Crystal	Space group	Case	Functional	Remark	Result
AgCu2GaS4	Pmn21	neutral Cu vacancy, 32-atom cell	DFT-r2SCAN	-	DOS within ~0.4 eV of E_F 0.717 states/eV per atom
ikunolite (Bi4S3)	R-3m, rhombohedral	point defect Se(S) (6-fold site), 1 in 12	r2SCAN+D3(BJ)	-	DOS within ~0.4 eV of E_F 0.174 states/eV per atom
Zr2Ir6B (zirconium iridium boride)	P4/mmm, tetragonal	-	r2SCAN+SOC	-	DOS within ~0.4 eV of E_F 0.382 states/eV per atom
Au-Ga-Sn compound Au4Ga3Sn3	P3m1, trigonal	neutral point defect Ga(Au) (site 2 of 4), 40-atom cell	r2SCAN+SOC	-	DOS within ~0.4 eV of E_F 0.322 states/eV per atom
Ti-Sn compound Ti3Sn	Pm-3m, cubic	point defect Bi(Ti), 1 in 24	rVV10	-	DOS within ~0.4 eV of E_F 1.389 states/eV per atom
L12 TaCo3	Pm-3m, cubic	point defect Au(Ta), 1 in 8	DFT-r2SCAN	-	DOS within ~0.4 eV of E_F 0.735 states/eV per atom; degree of spin polarisation around E_F -82.09 %; total spin moment m_s of the cell 18.14 μB; maximum local spin moment 1.172 μB
Fe2Pd5Au	Pbam	-	MS0	-	DOS within ~0.4 eV of E_F 0.740 states/eV per atom; degree of spin polarisation around E_F -48.80 %; maximum local spin moment 3.451 μB
Hf2GaC (hafnium gallium carbide)	R-3m, rhombohedral	neutral point defect V(Hf), 28-atom cell	DFT (LDA)	-	DOS within ~0.4 eV of E_F 0.436 states/eV per atom
Ta7Nb9	Pm-3m	-	r2SCAN-L	-	DOS within ~0.4 eV of E_F 1.399 states/eV per atom
K2NaCdF6 (potassium sodium cadmium fluoride)	I4/m, tetragonal	neutral point defect H(i), 30-atom cell	r2SCAN+SOC	doubtful: the average over energy may be far from the value at the Fermi level itself, and can even change the other way	DOS within ~0.4 eV of E_F 0.423 states/eV per atom
Pt2B	P63/mmc	Cd substituting for Pt, 1 in 16	optPBE-vdW	-	DOS within ~0.4 eV of E_F 0.426 states/eV per atom
La2IrPt3Ga4	C222	-	DFT-r2SCAN	-	DOS within ~0.4 eV of E_F 0.533 states/eV per atom
ZrWMo2S8 (zirconium tungsten molybdenum sulfide)	P3m1, trigonal	point defect Bi(Zr), 1 in 4	r2SCAN+rVV10	-	DOS within ~0.4 eV of E_F 0.123 states/eV per atom
K-Hg-Bi compound KHg4Bi3	P4/mmm, tetragonal	-	DFT-r2SCAN	-	DOS within ~0.4 eV of E_F 0.363 states/eV per atom
Sc3AsSeS	Imm2, orthorhombic	-	r2SCAN+rVV10	-	DOS within ~0.4 eV of E_F 0.453 states/eV per atom
Hf-Ir-Al compound Hf2IrAl8	P4/mmm, tetragonal	-	DFT-PBEsol	-	DOS within ~0.4 eV of E_F 0.372 states/eV per atom
RhPd3Te6 (rhodium palladium telluride)	R3, rhombohedral	point defect In(Pd) (site 2 of 3), 1 in 12	optB88-vdW	doubtful	DOS within ~0.4 eV of E_F 0.510 states/eV per atom
ZrNbSb (zirconium niobium antimonide)	Pnma, orthorhombic	-	optB88-vdW	-	DOS within ~0.4 eV of E_F 0.506 states/eV per atom
Ti5MoC6 (titanium molybdenum carbide)	C2/m, monoclinic	-	DFT-PBEsol	-	DOS within ~0.4 eV of E_F 0.284 states/eV per atom
CaCuF6	R-3	neutral Ca vacancy, 32-atom cell	DFT-r2SCAN	-	DOS within ~0.4 eV of E_F 0.309 states/eV per atom; degree of spin polarisation around E_F 68.24 %; total spin moment m_s of the cell 2 μB; maximum local spin moment 0.726 μB
sudovikovite (PtSe2)	-	-	OFR2	-	DOS within ~0.4 eV of E_F 0.246 states/eV per atom
Li2ScMnSe4 (lithium scandium manganese selenide)	P2/m, monoclinic	-	TM	-	DOS within ~0.4 eV of E_F 0.223 states/eV per atom; degree of spin polarisation around E_F 95.17 %; maximum local spin moment 3.864 μB
YCo2AlC (yttrium cobalt aluminum carbide)	Cmcm, orthorhombic	point defect Rh(Co), 1 in 12	DFT-PBEsol	-	DOS within ~0.4 eV of E_F 0.606 states/eV per atom
MgCoPd6	P4/mmm	Pt substituting for Pd (next to 4 Mg and 8 Pd), 1 in 24	DFT-HSE06	-	DOS within ~0.4 eV of E_F 0.513 states/eV per atom; degree of spin polarisation around E_F -41.73 %; total spin moment m_s of the cell 15.55 μB; maximum local spin moment 2.555 μB